Computed values

We ran DFT-PBEsol on the (100) facet of WGeSi in I4mm (film 4.9 angstroms in thickness) and found that its WF is 4.86 eV. We ran PBE+D3(BJ) on a free-standing 2D crystal of HfSTe in P3m1 (1L) (remark: doubtful) and found that its WF is 4.59 eV. We ran DFT-PBEsol on the (110) facet of KAlTi2O6 in Amm2 (film 6.4 angstroms in thickness) and found that its surface energy is 1.13 J m-2. When the Sb_Te defect (site 4 of 5) in Cd5ZnSeTe5 in P3m1 (1 of 15 replaced) is calculated with DFT-PBEsol, the energy of substitution is 1.49 eV. We ran DFT-PBE on the (110) surface of SrCa in P4/mmm (8.6 Å film) and found that its mean nearest-neighbour (NN) spacing is 3.986 angstrom, its film thickness measured between the outermost atomic centers is 5.923 angstrom and its closest atom–atom distance is 3.905 angstrom. When the V_Sr^{0} defect in SrGe2 in P-3m1 (Ge-rich limit, 27-atom supercell) is calculated with DFT-PBEsol, the defect formation enthalpy ΔHf is 1.18 eV. When the As_Te defect (site 1 of 2) in Cd3SSeTe in P1 (1 of 4 replaced) is calculated with DFT-PBE (remark: doubtful: the moment doesn't fit the electron count, so bands are partly filled on this k-mesh), the total magnetization of the cell is 0.556 Bohr magnetons and the largest local magnetic moment (spin contribution) is 0.129 Bohr magnetons. When half-Heusler MgCuSn is calculated with DFT-PBEsol, the formation enthalpy is -0.21 eV atom⁻¹. We ran DFT-PBE on the Ti_Mo^{0} defect in TiNbMo2 in C2/m (calculated in a cell of 32 atoms) and found that its avg. 1NN radial relaxation around the defect (+ outward, − inward) is 0.010 angstrom and its max. displacement of host atoms is 0.101 angstrom. When a free-standing 2D crystal of HfTe3 is calculated with DFT-PBEsol, the WF is 5.00 eV. We ran DFT (LDA) on the (11-20) facet of TaP in P-6m2 (film 6.6 angstroms in thickness) (remark: doubtful) and found that its density of states N(E) averaged over approximately EF ± 0.2 eV is 0.318 states/eV per atom. When the (010) facet of Ag2PdO2 in Immm (film 9.1 angstroms in thickness) is calculated with DFT (r2SCAN), the WF is 4.94 eV. When monoclinic Bi2O3 is calculated with DFT (r2SCAN), the formation enthalpy is -1.32 eV atom⁻¹. Experimentally, it has a formation enthalpy of -577 kJ/mol (298 K). We ran rev-vdW-DF2 on a (11-20)-oriented film of BaSi2 (~10 Å thick, outermost Ba replaced by Y) and found that its density of states N(E) averaged over approximately EF ± 0.2 eV is 0.443 states/eV per atom. When the Hf_Bi defect in K2AgBiSb2 in P-4m2 (1 of 4 replaced) is calculated with DFT-PBE, the energy of substitution is -1.54 eV. When the V_Pt^{0} defect in MnPtSb in F-43m (calculated in a cell of 24 atoms) is calculated with DFT-PBEsol, the density of states N(E) averaged over approximately EF ± 0.4 eV is 0.340 states/eV per atom, the spin polarisation of the electronic states near the Fermi level is 53.20 %, the total magnetization of the cell is 32.17 Bohr magnetons and the largest local magnetic moment (spin contribution) is 3.838 Bohr magnetons. When Ba2Sr2MoRuO8 in Amm2 is calculated with DFT (r2SCAN), the effective mass of electrons is 0.69 m_e. We ran DFT-PBE on the (001) facet of α-PbF2 in Pnma (film 15.7 angstroms in thickness) and found that its calculated band gap Eg is 4.36 eV. As measured, bulk PbF2 (phase not stated) has a band gap of 5.8 eV (300 K). We ran DFT (r2SCAN) on Ba2SrSi6N2O12 in P3 and found that its hole effective mass (harmonic mean over directions) is 2.082 m_e and its ΔE_mix vs. P-3 Ba3Si6N2O12 and P-3 Sr3Si6N2O12 is 2.286 meV/atom. When the (110) facet of β-GaN (film 8.0 angstroms in thickness) is calculated with DFT (r2SCAN) (remark: doubtful: it includes the strain energy of another functional's geometry), the surface energy is 1.99 J m-2. We ran PET-OMat-S+D3(BJ) (machine-learned potential) on GeSSe in P3m1 and found that its lowest optical phonon frequency at Γ (imaginary shown as negative) is 136.2 cm^-1. When a (11-20)-oriented film of ordered Sc0.5In0.5N (film thickness ~8 Å, {110}-oriented with respect to the parent cubic axes) is calculated with hybrid DFT (HSE06), the calculated lowest direct band-gap energy E_dir is 0.912 eV. When the (001) facet of ordered Hf0.5Ti0.5N in Pmmn (film 12.5 angstroms in thickness) is calculated with SevenNet-l3i5 (machine-learned potential), the surface energy is 2.41 J m-2. When the Ta_Mo defect in cubic Na2MoO4 (1 of 8 replaced) is calculated with DFT (LDA), the total magnetization of the cell is 0.999 Bohr magnetons and the largest local magnetic moment (spin contribution) is 0.172 Bohr magnetons.